DFT results

When a fluorine-for-oxygen substitution complexed with a zinc vacancy in zincite (zinc oxide) (charge 0, spin 1/2, about C1 symmetry, nucleus: Zn with 4 O at 1.94 to 2.00 Å, 2.0 Å from the atom with the most spin, the higher in isotropic coupling's size of 2 such) is calculated with DD-PBE0 on HSE06 geometries, the eQV_zz/h (⁶⁷Zn) is 16.3 MHz and the Voronoi atomic spin population ρ is 0.006 electrons.